[r2SCAN on HSE06 geometries] monoclinic HfO2 (space group P21/c), Zr on Hf's site next to Zr on Hf's site, charge -1, spin 1/2, about C1 symmetry, nucleus: Hf with 7 O at 2.04 to 2.26 Å, 3.56 Å from the atom with the most spin (remark: hardly checked against measurements for such a metal; the isotropic part lacks core polarization): Hf-177 isotropic HFCC = 6.83 MHz, ¹⁷⁷Hf dipolar HFC A_dip (A∥ = A_iso + 2A_dip) = -0.31 MHz